{"formula": "TaSrNO2", "sg": "Pmc21", "case": "-1% uniaxial strain along [010]", "xc": "HSE06", "theoretical band gap [eV]": 2.3, "expt.": "unstrained TaSrNO2 (I4/mcm): band gap 2.1 eV"}
{"formula": "hexagonal disodium carbonate", "case": "-1.5% biaxial strain in the (0001) plane, other dimensions held", "xc": "HSE06", "theoretical band gap [eV]": 5.0}